DFT results

Calculations on L12 TiCo3 in Pm-3m with r2SCAN meta-GGA (remark: doubtful) yield a min. optical phonon freq. at Γ (imag. as negative) of 184.2 cm-1. With DFT (PBEsol), we obtain for trigonal Mg$_3$Cd$_3$Se$_2$Te$_4$ in P3m1 a min. optical phonon freq. at Γ (imag. as negative) of 20.12 cm-1. Calculations on NaO2Cl in C2/c (+1% uniaxial strain along [001]) with r2SCAN+D3(BJ) yield a min. optical phonon freq. at Γ (imag. as negative) of 82.10 cm-1, a mean clamped-ion dielectric constant of 2.596 and an orientationally averaged refractive index in the long-wavelength limit of 1.611. With HSE12, we obtain for rhombohedral KRhSe$_2$ in R3m ((0001) in-plane biaxial strain of +3%) a min. optical phonon freq. at Γ (imag. as negative) of 95.49 cm-1. With PET-MAD-S 1.6+D3(BJ) (machine-learned potential), we obtain for triclinic ordered Mg$_{0.5}$Zn$_{0.5}$SiSb$_{1.5}$P$_{0.5}$ in P1 a min. optical phonon freq. at Γ (imag. as negative) of 59.73 cm-1. With r2SCAN meta-GGA, we obtain for γ-Sr$_2$GeSe$_4$ ((001) in-plane biaxial strain of -2.25%) a min. optical phonon freq. at Γ (imag. as negative) of 42.80 cm-1, a mean clamped-ion dielectric constant of 5.550 and an orientationally averaged refractive index in the long-wavelength limit of 2.356. Calculations on trigonal LaAl$_2$Si$_2$ in P$\bar{3}$m1 ((0001) in-plane biaxial strain of +3%) with HISS yield a min. optical phonon freq. at Γ (imag. as negative) of 135.9 cm-1. With r2SCAN meta-GGA, we obtain for tetragonal La$_2$Zn$_2$PSbO$_2$ in P4mm (-1.5% [100] uniaxial strain) a min. optical phonon freq. at Γ (imag. as negative) of 58.21 cm-1. Calculations on cubic Au$_2$TiAl in Fm$\bar{3}$m (in the Zr$_2$TiAl lattice) with HSE06 hybrid DFT yield a min. optical phonon freq. at Γ (imag. as negative) of 39.06 cm-1. When unstrained MgSe (rock salt, Fm-3m) is measured, the refractive index is 2.44 (at 589 nm). When unstrained MgSe (rock-salt, Fm-3m) is measured, the electronic permittivity is 5.95. Calculations on wurtzite magnesium selenide (under biaxial strain of +2% in the (0001) plane, other dimensions fixed) with DFT (PBEsol) yield a min. optical phonon freq. at Γ (imag. as negative) of 58.62 cm-1, a mean clamped-ion dielectric constant of 4.764, an orientationally averaged refractive index in the long-wavelength limit of 2.183 and an optical anisotropy Δn (n$_e$ − n$_o$) of 0.031. Calculations on K2TiTeO6 in Fm-3m with SevenNet-0 (machine-learned potential) yield a min. optical phonon freq. at Γ (imag. as negative) of 150.3 cm-1. Calculations on cubic ordered Mg$_{0.25}$Hg$_{0.75}$Te in P$\bar{4}$3m with SG4 yield a min. optical phonon freq. at Γ (imag. as negative) of 16.52 cm-1.